Relaxed structures from a DFT study of these cases:
- C on O's site with added H near the interface of amorphous Al2O3 on amorphous InGaZnO4
- C on O's site near the interface of amorphous Al2O3 on amorphous InGaZnO4

They can include metastable forms and reference structures, such as a clean host or a free molecule. Learned potentials proposed many of the starting structures, and made any amorphous part.

A periodic cell (Al52CGa20HIn20O157Zn20, charge +7), relaxed in HSE06:
271
Lattice="11 0 0 0 11 0 0 0 25.6374" pbc="T T T"
Ga 8.238 3.438 0.028
O 7.531 9.47 0.335
In 2.459 3.993 0.415
Zn 3.447 0.402 0.626
Zn 6.814 0.216 0.745
O 5.679 7.061 0.68
O 0.064 10.745 0.802
In 9.475 9.423 1.007
O 5.875 3.086 1.088
Ga 5.794 5.188 1.139
In 3.598 7.457 1.069
O 1.426 7.773 1.067
O 8.998 2.679 1.478
In 10.952 6.326 1.511
Zn 10.877 2.949 1.623
O 3.898 5.119 1.552
Zn 1.392 9.615 1.737
O 3.331 9.806 1.673
O 3.307 2.067 1.8
O 9.166 5.326 1.799
O 1.021 4.474 2.125
Ga 5.171 2.051 2.368
O 5.88 0.35 2.473
O 9.6 7.972 2.522
O 8.892 10.767 2.684
O 0.622 1.593 2.833
O 6.523 5.579 2.87
Zn 8.197 6.615 2.897
Zn 8.687 3.841 3.004
O 3.907 7.55 3.076
Ga 10.483 0.3 3.411
Ga 2.329 1.859 3.38
Zn 3.818 4.454 3.409
In 4.346 9.685 3.5
O 0.561 9.728 3.578
O 0.744 6.662 3.701
O 6.187 8.744 3.829
O 4.854 2.837 3.966
Ga 0.809 4.757 4.029
In 7.339 10.465 3.974
Ga 10.461 8.012 4.178
O 7.605 2.89 4.301
O 2.218 3.492 4.326
In 5.522 6.785 4.253
O 3.2 0.516 4.372
Zn 2.525 7.106 4.367
O 10.204 3.92 4.452
O 8.909 6.877 4.861
O 3.783 5.631 4.995
Zn 1.757 10.002 5.129
O 10.178 0.84 5.151
Ga 4.736 1.514 5.244
O 5.959 0.211 5.339
O 3.236 8.74 5.268
C 7.208 3.395 5.374
O 7.342 4.676 5.628
O 8.13 9.713 5.834
Zn 10.748 2.5 5.853
O 10.872 8.597 5.893
In 9.485 5.113 6.02
O 0.951 5.357 6.002
O 6.686 2.692 6.3
In 2.771 4.224 6.353
O 5.907 7.019 6.408
In 7.985 7.782 6.623
In 9.927 10.429 6.618
O 3.894 2.264 6.662
Zn 0.464 6.994 6.926
O 1.197 10.741 6.862
O 1.311 2.786 7.049
In 4.202 8.241 7.082
Zn 2.376 1.17 7.301
Zn 6.071 5.199 7.325
In 6.658 10.721 7.308
O 9.704 3.422 7.363
O 4.6 10.25 7.485
O 9.53 6.523 7.584
O 2.032 7.825 7.761
O 8.628 0.539 7.927
O 4.268 4.51 7.886
Ga 1.22 9.449 8.144
In 7.931 2.594 8.213
O 7.25 8.88 8.276
Ga 4.531 2.51 8.467
O 6.112 1.546 8.579
O 7.4 4.552 8.633
O 10.422 9.394 8.669
In 0.374 3.363 8.834
O 3.353 1.113 9.055
O 4.365 8.292 9.218
Zn 8.987 5.482 9.259
Ga 4.125 10.264 9.295
O 0.111 1.413 9.571
O 1.995 4.463 9.615
O 2.219 9.851 9.632
Ga 3.9 5.037 9.735
H 6.338 5.302 9.679
O 5.634 5.978 9.812
Zn 2.355 7.773 9.781
In 9.507 0.182 9.851
In 6.376 8.036 9.933
Ga 10.077 8.155 10.099
Zn 1.753 0.68 10.165
O 4.531 3.317 10.205
O 8.509 7.149 10.291
O 8.169 1.759 10.392
O 10.246 4.301 10.376
O 0.549 7.148 10.4
O 5.561 10.404 10.503
Zn 6.271 1.24 10.562
O 3.204 6.418 10.874
O 9.783 9.633 11.251
In 1.26 5.344 11.396
Ga 3.588 2.678 11.671
In 9.184 2.986 11.723
O 2.244 1.446 11.807
Ga 4.153 7.541 12.013
Zn 8.238 6.471 12.113
O 5.977 7.827 12.053
O 3.416 9.28 12.076
O 5.07 1.569 12.255
O 2.91 4.178 12.421
Zn 4.944 10.498 12.402
O 8.249 4.657 12.454
O 10.188 1.49 12.765
Ga 9.833 9.149 13.034
Ga 1.007 1.357 13.145
O 8.375 7.992 13.246
O 0.539 8.262 13.299
O 0.351 5.458 13.373
Ga 2.141 9.251 13.37
O 3.606 6.94 13.584
O 7.717 2.308 13.704
Zn 4.046 4.993 13.717
Ga 5.878 2.261 13.762
Ga 6.636 8.383 13.789
O 5.817 4.087 13.908
O 6.132 10.175 13.964
O 1.419 10.814 14.009
Al 7.735 4.182 14.08
O 1.069 2.732 14.286
Al 0.566 6.889 14.446
Al 0.051 4.117 14.472
O 9.573 10.1 14.545
In 9.228 1.198 14.803
O 9.38 3.822 14.902
O 7.495 5.674 15.04
O 2.982 9.121 15.033
O 5.271 1.513 15.339
O 5.77 7.62 15.282
Al 3.624 7.449 15.37
O 1.914 6.634 15.5
O 10.173 7.207 15.46
Al 6.113 10.949 15.602
O 4.142 5.692 15.654
Al 1.936 10.391 15.78
O 3.052 3.424 15.876
Al 5.877 5.718 15.899
Al 9.851 8.977 15.927
Al 1.386 2.522 16.129
Al 8.65 6.505 16.134
O 7.747 0.36 16.157
O 0.64 4.316 16.158
Al 2.46 5.066 16.201
O 2.221 1.007 16.31
O 10.527 1.926 16.356
O 8.249 8.293 16.374
O 0.428 9.628 16.42
Al 4.58 2.787 16.473
Al 9.736 3.518 16.807
O 5.824 4.067 16.762
O 5.505 9.769 16.761
Al 6.566 8.273 16.942
O 8.924 5.121 17.235
O 8.086 2.76 17.299
O 3.861 7.696 17.286
O 6.72 6.42 17.393
O 2.689 10.137 17.635
Al 7.304 4.28 17.695
Al 7.888 1.089 17.786
O 4.262 1.912 17.934
O 2.437 5.249 17.931
Al 4.182 9.32 17.855
O 1.487 2.569 18.094
Al 0.919 9.544 18.145
Al 2.599 1.033 18.169
Al 2.728 6.898 18.408
O 10.284 3.472 18.606
O 1.344 7.912 18.602
O 6.475 0.503 18.674
Al 1.12 4.296 18.728
O 6.758 8.524 18.716
O 10.2 9.062 18.683
O 9.341 0.774 18.756
Al 10.893 1.773 18.817
O 0.893 0.192 18.894
O 0.076 5.696 19.069
Al 7.218 6.818 19.169
O 7.493 4.686 19.396
Al 9.42 5.023 19.386
O 8.932 6.81 19.438
Al 10.685 7.42 19.372
Al 5.085 1.472 19.455
O 4.562 9.329 19.637
Al 9.49 10.284 19.711
Al 6.396 9.961 19.818
O 3.359 0.818 19.883
O 3.493 6.73 19.969
O 5.922 2.806 20.411
O 1.905 4.203 20.372
O 5.974 6.375 20.351
O 0.462 1.875 20.577
O 8.002 10.159 20.556
Al 4.866 7.736 20.745
Al 0.997 0.146 20.792
Al 6.134 4.627 20.799
O 5.582 0.336 20.927
O 2.09 9.706 20.9
Al 2.982 5.443 21.049
Al 3.77 10.411 20.962
O 9.724 4.678 21.148
O 0.141 7.451 21.081
O 10.466 10.33 21.135
Al 1.339 3.005 21.543
O 6.21 8.746 21.468
O 4.388 4.543 21.631
Al 6.457 1.709 21.729
Al 1.739 8.105 21.802
Al 0.126 5.764 21.858
O 3.679 8.195 22.043
Al 7.648 9.464 22.123
O 8.165 2.108 22.23
O 1.913 6.261 22.173
O 7.192 4.712 22.319
Al 8.749 3.837 22.355
O 2.739 2.381 22.474
O 1.044 0.325 22.64
O 0.602 4.044 22.709
O 3.907 10.838 22.787
Al 4.12 3.379 22.922
Al 10.7 10.036 22.878
O 9.12 8.983 22.991
O 5.56 2.348 23.139
O 7.06 10.887 23.154
Al 2.543 0.808 23.288
O 10.248 6.069 23.401
O 0.858 8.658 23.387
O 5.174 6.284 23.556
Al 4.248 7.7 23.613
Al 8.352 1.074 23.685
Al 6.728 5.675 23.742
Al 5.353 10.637 23.769
Al 9.378 7.482 23.906
O 9.944 0.403 24.08
O 9.27 3.748 24.118
Al 10.948 4.434 24.262
O 7.68 7.109 24.275
O 5.355 8.967 24.327
O 4.002 3.451 24.707
O 2.944 7.558 24.744
Al 1.141 7.529 24.842
O 2.109 0.722 24.957
Al 5.598 2.485 24.992
Al 0.36 0.965 25.142
O 7.448 1.788 25.05
O 5.133 0.684 25.229
O 6.838 4.627 25.206
O 0.99 5.543 25.256
Al 6.601 8.132 25.287
O 0.53 2.827 25.363
O 10.277 7.836 25.389

A periodic cell (Al52CGa20HIn20O157Zn20, charge +7), relaxed in HSE06:
271
Lattice="11 0 0 0 11 0 0 0 25.6374" pbc="T T T"
Ga 8.262 3.432 0.021
O 7.511 9.463 0.328
In 2.503 3.944 0.42
Zn 3.452 0.387 0.561
Zn 6.804 0.213 0.729
O 5.711 7.063 0.672
O 10.991 10.72 0.817
Ga 5.784 5.186 1.049
In 9.421 9.349 1.044
O 5.878 3.093 1.058
In 3.605 7.372 1.075
O 1.422 7.738 1.062
O 9.063 2.6 1.424
O 3.899 5.138 1.49
In 10.93 6.273 1.474
O 3.263 2.076 1.636
Zn 10.937 2.954 1.596
Zn 1.421 9.625 1.573
O 3.352 9.759 1.576
O 9.118 5.246 1.757
O 1.029 4.482 2.164
Ga 5.121 2.075 2.308
O 5.872 0.408 2.463
O 9.565 7.876 2.591
O 0.717 1.565 2.721
O 8.889 10.712 2.71
O 6.298 5.476 2.876
Zn 8.739 3.661 2.994
Zn 8.241 6.384 3.01
O 4.043 7.511 3.086
Ga 10.521 0.321 3.268
Ga 2.423 1.983 3.329
In 4.275 9.661 3.421
Zn 4.353 4.667 3.465
O 0.671 9.778 3.487
O 0.794 6.709 3.666
O 4.363 2.728 3.836
O 7.234 2.973 4.008
Ga 0.776 4.814 4.045
Ga 10.715 8.217 3.979
O 6.128 8.979 3.97
In 7.298 10.687 4.026
O 3.191 0.465 4.3
In 5.768 6.952 4.29
Zn 2.606 7.074 4.331
O 10.111 3.994 4.407
O 1.795 3.263 4.559
O 10.23 0.865 5.023
O 3.573 5.526 5.004
O 8.043 6.438 4.963
Zn 1.821 10.164 5.099
C 7.075 3.405 5.192
O 3.152 8.765 5.203
Ga 4.555 1.497 5.257
O 6.157 0.726 5.453
Zn 0.115 2.477 5.473
O 6.013 3.986 5.548
O 10.568 8.575 5.747
O 8.024 9.812 5.858
O 0.75 5.364 5.99
O 8.046 3.252 6.057
In 9.443 4.957 6.15
In 2.599 4.221 6.399
O 5.711 7.063 6.416
In 7.889 7.841 6.572
In 9.866 10.518 6.551
O 3.715 2.255 6.658
Zn 0.341 7.075 6.814
O 1.107 10.728 6.82
In 4.08 8.288 7.042
Zn 5.783 5.181 7.141
O 1.093 2.832 7.159
In 6.637 10.796 7.346
Zn 2.151 1.236 7.438
O 9.423 6.641 7.41
O 4.577 10.295 7.401
O 1.916 7.86 7.689
O 8.627 0.643 7.91
O 4.101 4.486 7.926
O 9.657 3.972 8.134
In 7.944 2.721 8.248
Ga 1.125 9.476 8.157
O 7.197 8.906 8.277
O 6.097 1.701 8.424
Ga 4.432 2.548 8.442
O 7.12 4.658 8.444
O 10.33 9.372 8.622
O 3.291 1.117 9.048
Zn 8.752 5.581 8.981
In 0.389 3.327 9.114
O 4.306 8.325 9.165
Ga 4.085 10.284 9.233
O 0.153 1.252 9.486
H 6.229 5.326 9.537
O 2.183 9.82 9.605
O 2.027 4.493 9.663
Zn 2.264 7.712 9.729
In 9.457 0.18 9.838
Ga 3.863 5.026 9.81
O 5.561 5.956 9.926
In 6.304 7.99 9.884
Ga 10.031 8.128 10.07
O 4.541 3.264 10.219
O 8.477 7.073 10.223
Zn 1.75 0.593 10.269
O 8.142 1.804 10.392
O 0.479 7.099 10.374
O 5.508 10.538 10.417
Zn 6.198 1.381 10.493
O 3.148 6.47 10.903
O 10.673 3.947 10.987
O 9.73 9.6 11.227
In 1.253 5.293 11.5
Ga 3.593 2.668 11.707
O 2.225 1.463 11.842
In 9.158 2.879 11.893
Ga 4.106 7.598 12.005
O 5.925 7.947 12.004
Zn 8.279 6.422 12.068
O 3.395 9.342 12.075
O 5.079 1.584 12.284
Zn 4.984 10.507 12.349
O 2.982 4.196 12.439
O 8.208 4.631 12.458
O 10.159 1.309 12.845
Ga 9.819 9.136 13.027
Ga 0.982 1.36 13.175
O 8.366 7.954 13.2
O 0.545 8.29 13.326
Ga 2.146 9.285 13.389
O 0.391 5.517 13.469
O 3.647 6.971 13.597
O 7.743 2.304 13.728
Zn 4.099 5.03 13.717
Ga 5.897 2.265 13.78
Ga 6.634 8.382 13.758
O 6.147 10.179 13.949
O 5.841 4.087 13.964
O 1.435 10.835 14.047
Al 7.741 4.2 14.105
O 1.041 2.751 14.295
Al 0.055 4.157 14.503
Al 0.592 6.938 14.505
O 9.546 10.041 14.566
In 9.247 1.136 14.842
O 9.387 3.839 14.921
O 3 9.135 15.046
O 7.508 5.682 15.069
O 5.786 7.626 15.277
O 5.285 1.512 15.352
Al 3.652 7.465 15.379
O 1.943 6.668 15.549
O 10.189 7.208 15.514
Al 6.116 10.94 15.59
O 4.156 5.699 15.66
Al 1.952 10.401 15.793
O 3.055 3.429 15.879
Al 5.887 5.713 15.909
Al 9.855 8.965 15.965
Al 1.391 2.532 16.135
O 7.745 0.346 16.169
O 0.65 4.319 16.193
Al 2.48 5.076 16.208
Al 8.659 6.506 16.163
O 2.227 1.018 16.322
O 10.53 1.919 16.384
O 8.252 8.285 16.405
O 0.439 9.633 16.423
Al 4.582 2.786 16.475
Al 9.731 3.513 16.814
O 5.819 4.067 16.784
O 5.51 9.771 16.761
Al 6.563 8.271 16.941
O 8.081 2.755 17.304
O 8.923 5.116 17.262
O 3.888 7.7 17.298
O 6.714 6.418 17.407
O 2.698 10.141 17.643
Al 7.301 4.274 17.707
Al 7.88 1.085 17.791
O 4.261 1.913 17.938
O 2.457 5.248 17.941
Al 4.192 9.327 17.859
O 1.491 2.569 18.103
Al 0.93 9.54 18.143
Al 2.6 1.039 18.171
Al 2.74 6.9 18.404
O 10.281 3.468 18.612
O 1.353 7.911 18.606
O 6.47 0.499 18.68
Al 1.122 4.298 18.713
O 6.751 8.526 18.721
O 10.201 9.053 18.663
O 9.335 0.765 18.753
Al 10.889 1.768 18.8
O 0.89 0.186 18.888
O 0.078 5.696 19.058
Al 7.218 6.823 19.172
O 7.494 4.681 19.406
Al 9.421 5.023 19.376
O 8.933 6.812 19.444
Al 10.691 7.416 19.366
Al 5.08 1.469 19.452
O 4.562 9.331 19.644
Al 9.486 10.27 19.696
Al 6.394 9.96 19.821
O 3.356 0.819 19.887
O 3.495 6.731 19.972
O 5.925 2.801 20.397
O 1.902 4.2 20.366
O 5.978 6.375 20.358
O 0.453 1.864 20.568
O 8.003 10.15 20.552
Al 4.866 7.735 20.744
Al 0.987 0.134 20.775
Al 6.138 4.622 20.786
O 5.582 0.331 20.931
O 2.088 9.695 20.893
Al 2.984 5.436 21.041
Al 3.762 10.409 20.956
O 9.73 4.682 21.144
O 0.147 7.441 21.077
O 10.464 10.303 21.119
Al 1.34 2.992 21.524
O 6.21 8.742 21.476
O 4.392 4.534 21.621
Al 6.471 1.704 21.705
Al 0.135 5.754 21.85
Al 1.743 8.094 21.795
O 3.676 8.187 22.045
Al 7.657 9.451 22.117
O 8.175 2.099 22.216
O 1.92 6.251 22.174
Al 8.759 3.826 22.34
O 7.2 4.698 22.304
O 2.732 2.362 22.471
O 1.031 0.308 22.613
O 0.608 4.032 22.693
O 3.895 10.83 22.78
Al 4.125 3.354 22.895
Al 10.702 10.021 22.863
O 9.129 8.972 22.99
O 5.57 2.329 23.112
O 7.072 10.871 23.151
Al 2.52 0.786 23.276
O 10.279 6.067 23.407
O 0.852 8.636 23.396
O 5.184 6.278 23.567
Al 4.245 7.687 23.611
Al 8.354 1.065 23.672
Al 6.741 5.671 23.714
Al 5.358 10.627 23.736
Al 9.391 7.472 23.9
O 9.942 0.395 24.067
O 9.283 3.739 24.106
Al 10.968 4.405 24.249
O 7.688 7.106 24.249
O 5.351 8.962 24.308
O 4.026 3.439 24.675
O 2.948 7.523 24.747
Al 1.15 7.481 24.827
O 2.058 0.638 24.938
O 7.452 1.79 25.036
Al 5.615 2.477 24.956
Al 0.326 0.947 25.148
O 5.145 0.676 25.201
O 6.861 4.616 25.173
O 0.549 2.81 25.336
O 0.991 5.51 25.265
Al 6.599 8.127 25.254
O 10.256 7.797 25.418

A periodic cell (Al52CGa20HIn20O157Zn20, charge +5), relaxed in HSE06:
271
Lattice="11 0 0 0 11 0 0 0 25.6374" pbc="T T T"
Ga 8.345 3.675 0.015
In 2.436 3.905 0.313
O 7.51 9.554 0.288
Zn 3.463 0.394 0.595
Zn 6.862 0.376 0.724
O 5.734 7.098 0.719
O 0.015 10.683 0.792
O 9.438 5.167 0.921
Ga 5.74 5.15 0.974
In 9.417 9.368 0.97
O 5.732 3.152 1.068
In 3.667 7.465 1.124
O 1.522 7.804 1.077
O 3.85 5.167 1.318
In 0.133 6.306 1.425
O 8.711 2.716 1.549
O 3.061 2.147 1.7
Zn 10.558 3.351 1.71
Zn 1.394 9.65 1.693
O 3.35 9.77 1.713
O 5.776 0.607 2.345
Ga 4.882 2.225 2.342
O 1.131 4.529 2.277
O 9.575 7.797 2.408
O 0.338 1.683 2.472
O 6.75 5.321 2.602
Zn 8.603 6.094 2.626
O 8.76 10.723 2.648
Zn 7.957 3.644 2.995
Ga 10.34 0.397 3.244
Ga 1.922 2.121 3.243
O 4.072 6.987 3.183
Zn 3.635 4.888 3.268
O 6.089 8.985 3.527
O 0.444 9.797 3.511
In 4.287 9.987 3.563
O 0.693 6.844 3.701
O 9.644 4.651 3.765
O 4.286 3.02 3.898
In 6.039 6.969 3.919
In 7.124 10.761 3.92
Ga 10.486 8.216 3.967
O 2.739 0.664 4.155
Ga 0.672 4.928 4.165
O 7.085 2.672 4.418
Zn 2.509 7.223 4.359
O 1.245 3.123 4.679
O 8.023 6.772 4.665
O 2.642 5.341 4.863
O 5.359 0.308 4.955
O 10.232 0.819 5.031
O 3.044 8.944 5.049
Ga 4.104 1.578 5.135
Zn 1.602 10.327 5.078
C 6.609 3.209 5.441
O 6.658 4.433 5.738
In 9.007 5.039 5.751
O 10.145 8.496 5.766
O 7.757 10.087 5.82
Zn 10.707 2.51 5.881
O 0.212 5.246 6.016
O 5.571 7.124 6.09
H 6.114 2.543 6.155
In 7.85 7.95 6.376
O 8.962 3.11 6.49
In 2.301 4.089 6.508
In 9.734 10.503 6.521
O 3.435 2.166 6.681
In 4.081 8.398 6.829
Zn 0 6.955 6.887
O 0.965 10.666 6.89
Zn 5.497 5.552 7.261
O 8.999 6.419 7.346
O 4.485 10.37 7.298
O 0.875 2.852 7.475
O 1.761 7.723 7.555
In 6.546 10.764 7.594
Zn 1.932 1.22 7.716
O 4.044 4.41 7.7
O 8.665 0.413 8.065
O 7.237 8.839 8.103
O 6.173 1.886 8.233
Ga 1.059 9.333 8.164
In 8.21 2.472 8.322
Ga 4.414 2.663 8.404
O 10.334 9.116 8.752
O 4.368 8.253 8.923
O 3.364 1.186 9.137
Zn 8.343 5.651 9.063
O 6.255 5.881 9.091
Ga 4.061 10.253 9.13
O 9.198 3.951 9.301
In 0.21 3.22 9.487
Zn 2.469 7.406 9.481
O 2.24 9.753 9.488
O 0.22 1.067 9.571
In 6.404 8.138 9.812
O 5.776 10.485 9.822
O 2.064 3.991 9.937
In 9.553 10.951 10.002
O 4.772 3.362 10.222
Ga 10.14 7.913 10.243
O 8.447 7.123 10.347
Zn 1.846 0.393 10.415
Ga 5.02 5.219 10.381
O 0.658 6.893 10.362
Zn 6.24 1.29 10.515
O 8.203 1.531 10.477
O 3.542 6.387 10.671
Ga 3.122 3.025 11.163
O 9.905 9.41 11.361
O 10.959 3.615 11.534
In 1.339 5.269 11.626
O 2.326 1.501 11.82
O 5.986 8.497 11.93
O 3.477 9.345 11.912
In 9.147 2.729 11.957
O 5.695 5.921 11.978
Ga 4.339 7.515 11.974
Zn 7.77 6.271 12.095
O 5.343 1.259 12.206
Zn 5.066 10.366 12.414
O 3.026 4.283 12.48
O 8.269 4.505 12.51
O 10.223 1.111 12.861
Ga 1.058 1.294 13.134
Ga 9.888 8.949 13.153
O 8.382 7.787 13.256
O 0.629 8.215 13.402
Ga 2.353 9.081 13.354
Zn 4.473 4.979 13.47
O 3.404 7.25 13.493
O 0.481 5.504 13.569
Ga 5.985 2.035 13.703
O 7.86 2.158 13.783
Ga 6.767 8.44 13.812
O 1.58 10.731 13.932
O 5.944 3.833 14.033
Al 7.785 4.062 14.143
O 6.294 10.184 14.072
O 1.038 2.637 14.323
Al 0.097 4.083 14.472
Al 0.683 6.904 14.6
O 9.565 9.906 14.655
In 9.355 1.006 14.863
O 9.439 3.8 14.97
O 7.521 5.584 15.087
O 3.149 9.175 15.095
O 5.819 7.602 15.247
Al 3.716 7.471 15.329
O 5.367 1.44 15.369
O 4.223 5.674 15.403
O 2.038 6.688 15.649
O 10.27 7.168 15.604
Al 2.001 10.391 15.685
Al 6.217 10.915 15.683
O 3.118 3.377 15.873
Al 5.905 5.689 15.903
Al 1.451 2.509 16.131
Al 2.578 5.036 16.135
Al 8.712 6.444 16.112
Al 9.914 8.908 16.103
O 0.736 4.286 16.165
O 7.851 0.297 16.252
O 2.248 0.973 16.317
Al 4.652 2.738 16.426
O 8.277 8.197 16.415
O 0.532 9.616 16.4
O 10.566 1.876 16.458
Al 9.744 3.477 16.812
O 5.801 4.075 16.816
O 5.588 9.729 16.812
Al 6.595 8.213 16.961
O 8.084 2.758 17.331
O 8.946 5.099 17.273
O 3.987 7.647 17.289
O 6.699 6.378 17.426
Al 7.304 4.289 17.705
O 2.774 10.136 17.689
Al 7.935 1.09 17.829
O 4.319 1.873 17.908
O 2.563 5.207 17.895
Al 4.242 9.289 17.854
O 1.559 2.555 18.101
Al 1.033 9.55 18.111
Al 2.662 1.012 18.152
Al 2.788 6.87 18.357
O 10.33 3.461 18.593
O 1.414 7.909 18.577
O 10.238 9.049 18.571
O 6.519 0.491 18.698
Al 1.183 4.295 18.65
O 6.815 8.494 18.741
O 9.381 0.768 18.787
Al 10.94 1.759 18.754
O 0.926 0.179 18.877
O 0.127 5.702 18.935
Al 7.266 6.791 19.18
Al 9.484 5.022 19.317
Al 10.747 7.402 19.303
Al 5.116 1.457 19.441
O 7.522 4.695 19.407
O 8.989 6.805 19.426
O 4.62 9.321 19.643
Al 9.542 10.248 19.675
Al 6.444 9.942 19.815
O 3.4 0.824 19.889
O 3.513 6.744 19.959
O 5.95 2.796 20.389
O 1.88 4.252 20.365
O 6 6.375 20.355
O 8.057 10.142 20.544
O 0.485 1.873 20.55
Al 4.909 7.746 20.73
Al 1.029 0.148 20.759
Al 6.157 4.621 20.767
O 5.615 0.316 20.935
O 2.127 9.709 20.859
Al 3.003 5.458 21.036
O 0.205 7.419 21.017
Al 3.803 10.409 20.962
O 9.797 4.687 21.097
O 10.52 10.276 21.101
Al 1.322 3.027 21.522
O 6.264 8.742 21.49
O 4.41 4.544 21.604
Al 6.505 1.693 21.7
Al 0.18 5.763 21.849
Al 1.778 8.116 21.75
O 3.717 8.241 22.015
Al 7.688 9.505 22.13
O 8.203 2.131 22.172
O 1.965 6.286 22.189
Al 8.784 3.856 22.282
O 7.232 4.745 22.268
O 2.727 2.38 22.441
O 1.063 0.319 22.597
O 0.632 4.066 22.73
O 3.904 10.865 22.797
Al 4.136 3.343 22.856
Al 10.74 10.067 22.867
O 9.157 9.02 23.012
O 5.59 2.341 23.086
O 7.105 10.953 23.135
Al 2.524 0.825 23.293
O 0.908 8.671 23.335
O 10.263 6.089 23.374
O 5.212 6.367 23.542
Al 4.285 7.782 23.593
Al 8.39 1.179 23.689
Al 6.754 5.72 23.671
Al 5.386 10.71 23.747
Al 9.421 7.504 23.91
O 9.285 3.731 24.028
O 9.976 0.489 24.095
Al 10.927 4.497 24.275
O 7.717 7.127 24.293
O 5.399 9.031 24.301
O 4.015 3.449 24.623
Al 1.232 7.579 24.793
O 3.02 7.683 24.766
Al 5.654 2.556 24.945
O 2.057 0.771 24.973
O 7.46 1.885 25.032
O 6.769 4.586 25.074
O 5.121 0.745 25.197
O 1.098 5.586 25.196
Al 0.314 1.049 25.267
O 10.377 7.892 25.347
Al 6.613 8.177 25.274
O 0.453 2.926 25.438
